Q: What does r²SCAN give for MgF₂ (P4₂/mnm) (rutile-type structure, shear on (110) along [001], other stresses relaxed)?
A: The change in volume when sheared to 1.4% strain is 0.0 %, the change in volume when sheared to 3.5% strain is 0.0 %, the change in volume when sheared to 7% strain is 0.1 %, the change in volume when sheared to 10.5% strain is 0.2 %, the change in volume when sheared to 14% strain is 0.4 % and the change in volume when sheared to 17.5% strain is 0.6 %.

Q: What does r²SCAN give for Al₂Pt (Fm-3m) (fluorite structure, uniaxial compression along [111], other stress components relaxed)?
A: The relative volume change at 0.8% compressive strain is -0.3 %, the relative volume change at 2% compressive strain is -0.6 %, the relative volume change at 4% compressive strain is -1.3 % and the relative volume change at 6% compressive strain is -2.1 %.